{"compound": "thermal ALD of WSi2 on Si-terminated tetragonal WSi2(112) from WOF4, then SiCl4, then H2", "system": "doses: 10 Pa for 2 s then 100 Pa for 10 s then 100 Pa for 10 s, with 5 s purges", "method": "a mean-field microkinetic model on rev-vdW-DF2 (worse than guessing on published processes)", "remark": "this model missed its lab check; some by-products' volatility is assumed; saturation is unsure, as dense layers rebuild the surface; no growth of WSi2; that may be false, as this functional puts deposition too far uphill", "net Si growth per cycle at 300 °C [atoms/nm²]": 0.00, "net W growth per cycle at 300 °C [atoms/nm²]": 0.00}